When GaBN2 (P3m1, trigonal) (-2% (0001) biaxial strain) is calculated with SCAN, the electron effective mass is 0.37 m_0.